Computed values

Compound  Case  Method  Result
transition state of the gas-phase oxidative addition Cu(hfac) + CH3CH2I → Cu(C2H5)(hfac)I  singlet path; hfac: hexafluoroacetylacetonate  ωB97X-D3(BJ)  breaking C–I bond length 2.50 angstrom; Mayer bond index of the breaking C···I bond 0.58; incipient Cu–C bond distance 2.11 angstrom; Mayer bond order of the incipient Cu···C bond 0.48; incipient Cu–I bond distance 2.41 angstrom; Mayer bond order of the incipient Cu···I bond 0.74
transition state of the gas-phase oxidative addition Ru(acac)2(CO) + CH3CH2I → Ru(C2H5)(acac)2I(CO)  singlet path; acac: acetylacetonate  ωB97X-D3(BJ)  breaking C–I bond length 2.61 angstrom; Mayer bond index of the breaking C···I bond 0.43; incipient Ru–C bond distance 2.50 angstrom; Mayer bond order of the incipient Ru···C bond 0.52; incipient Ru–I bond distance 2.73 angstrom; Mayer bond order of the incipient Ru···I bond 0.76
reactant complex of the gas-phase oxidative addition Rh(MeCp) + CH3CH2I → Rh(C2H5)(MeCp)I  triplet spin state  ωB97X-D3(BJ)  C-I internuclear distance for the bond broken in going from reactants to products 2.14 angstrom; Mayer bond order for the carbon–iodine bond that undergoes cleavage in the reaction 0.99; separation of the rhodium and carbon atoms between which the reaction forms a bond 3.78 angstrom; Mayer bond order of the Rh–C bond formed in the reaction 0.02; separation of the rhodium and iodine atoms between which the reaction forms a bond 2.59 angstrom; Mayer bond order of the Rh–I bond formed in the reaction 0.59